First-principles data

Within HISS, a near-interface V_N in a pseudomorphic Al$_{0.25}$Ga$_{0.75}$N/GaN(0001) heterostructure (6.2 Å into GaN from interface 2, N-face GaN (000$\bar{1}$) / Al$_{0.25}$Ga$_{0.75}$N, 4-fold Ga coordination) (remark: one site in one model; the same calculation in HSE06 missed its lab check) is found to have a thermodynamic charge transition level ε(+3/+1) referenced to the GaN valence band maximum of 0.87 eV, a thermodynamic charge transition level ε(+1/0) referenced to the GaN valence band maximum of 3.61 eV and a thermodynamic charge transition level ε(0/-1) referenced to the GaN valence band maximum of 3.67 eV.
Within r2SCAN-D4//ωB97X-D3(BJ), the gas-phase dissociative electron attachment e⁻ + Mg(NH2)2 → Mg(NH2)⁻ + NH2 (remark: not checked against measurements) is found to have an E$_{th}$ (thermochemical, 0 K) of 2.43 eV.
An ordered monolayer of the alkyne C10H18 (Si-H* + R-C≡CH → Si-CH=CHR*, R = octyl) on Si(111), with one H on each top Si atom (3.91 molecules per nm², 2 per cell) was studied in rev-vdW-DF2 (remark: not checked against measurements), where its reaction energy per molecule relative to the uncoated surface and gas-phase molecules (negative = favorable) equals -2.64 eV and its grafting energy per unit area from the vapour onto the ungrafted surface (negative = favourable) equals -10.3 eV/nm².
Within B3LYP-D4/C-PCM, the aqueous cleavage of the Si-O bond of SiF3-OSi(NH2)3 (a cluster model of silicon oxynitride) by water (3 further explicit waters, in pure water, associative path) (remark: this method missed its lab check; a lower path may exist) is found to have a Gibbs free energy increase at 25 °C between the two points that define the ωB97M-V barrier of 58.5 kJ mol⁻¹.